In5Al2As5Bi2 (space group R3m) / PET-MAD-S 1.6 (machine-learned potential) / shear modulus (Hill average) 23.97 GPa / Young's modulus (Hill average) 62.27 GPa / elastic constant C11 86.61 GPa / elastic constant C12 35.51 GPa / elastic constant C13 30.46 GPa / elastic constant C33 98.75 GPa
Ba4SnP (space group P4/mmm) / PET-MAD-S 1.6 (machine-learned potential) / shear modulus (Hill average) 9.10 GPa / Young's modulus (Hill average) 24.47 GPa / elastic constant C11 39.00 GPa / elastic constant C12 24.20 GPa / elastic constant C13 15.01 GPa / elastic constant C33 50.36 GPa
LiTlC (space group F-43m) / WC / shear modulus (Hill average) 57.84 GPa / Young's modulus (Hill average) 140.6 GPa / elastic constant C11 188.4 GPa / elastic constant C12 29.14 GPa / elastic constant C44 46.60 GPa / Poisson's ratio (Hill average) 0.215
ScVO4 (space group Cmcm) / SevenNet-0+D3(BJ) (machine-learned potential) / shear modulus (Hill average) 40.69 GPa / Young's modulus (Hill average) 104.7 GPa / Poisson's ratio (Hill average) 0.287 / longitudinal speed of sound in a polycrystal 6.356 km/s / transverse speed of sound in a polycrystal 3.475 km/s / elastic Debye temperature 489.0 K
Nb4Rh4SbP3 (space group P-43m) / MACE-MPA-0 (machine-learned potential) / shear modulus (Hill average) 14.45 GPa / Young's modulus (Hill average) 42.19 GPa / elastic constant C11 208.1 GPa / elastic constant C12 160.7 GPa / elastic constant C44 10.26 GPa / Poisson's ratio (Hill average) 0.460
Mg3Pd3Zn2 (space group Immm) / PET-MAD-S 1.6 (machine-learned potential) / shear modulus (Hill average) 35.39 GPa / Young's modulus (Hill average) 93.76 GPa / Poisson's ratio (Hill average) 0.325 / longitudinal speed of sound in a polycrystal 4.399 km/s / transverse speed of sound in a polycrystal 2.241 km/s / elastic Debye temperature 300.5 K
GdCuMnGe2 (space group I-4m2) / PET-OMat-S (machine-learned potential) / shear modulus (Hill average) 50.27 GPa / Young's modulus (Hill average) 126.5 GPa / elastic constant C11 141.0 GPa / elastic constant C12 54.76 GPa / elastic constant C13 61.63 GPa / elastic constant C33 147.9 GPa
KRb3Pd2O4 (space group Cm) / SevenNet-l3i5+D3(BJ) (machine-learned potential) / shear modulus (Hill average) 21.65 GPa / Young's modulus (Hill average) 57.33 GPa / highest zone-centre vibration of the computed cell 481.9 cm⁻¹ / energy of mixing from Rb2PdO2 and K2PdO2 in the Immm structure 4.664 meV/atom / Poisson's ratio (Hill average) 0.324 / longitudinal speed of sound in a polycrystal 3.949 km/s
LiHfRhPb (space group F-43m) / PET-OMAD-S+D3(BJ) (machine-learned potential) / shear modulus (Hill average) 56.31 GPa / Young's modulus (Hill average) 148.9 GPa / elastic constant C11 183.3 GPa / elastic constant C12 117.2 GPa / elastic constant C44 80.47 GPa / Poisson's ratio (Hill average) 0.322
CdHg4Te5 (space group I-4m2) / PBEsol / shear modulus (Hill average) 13.98 GPa / Young's modulus (Hill average) 37.73 GPa / elastic constant C11 65.43 GPa / elastic constant C12 24.47 GPa / elastic constant C13 36.25 GPa / elastic constant C33 51.16 GPa; vs observed: Hg0.8Cd0.2Te (alloy, F-43m): Young's modulus 48.1 GPa (single crystal, (111) face, Bridgman-grown)
CaMnSe2O8 (space group C2/m) / PBEsol / shear modulus (Hill average) 26.95 GPa / Young's modulus (Hill average) 68.70 GPa / largest spin moment on one atom 4.171 μB / Poisson's ratio (Hill average) 0.275 / longitudinal speed of sound in a polycrystal 4.802 km/s / transverse speed of sound in a polycrystal 2.676 km/s
ScTaB2 (space group Amm2) / SevenNet-l3i5 (machine-learned potential) / shear modulus (Hill average) 111.9 GPa / Young's modulus (Hill average) 276.6 GPa / Poisson's ratio (Hill average) 0.236 / longitudinal speed of sound in a polycrystal 6.229 km/s / transverse speed of sound in a polycrystal 3.661 km/s / elastic Debye temperature 523.2 K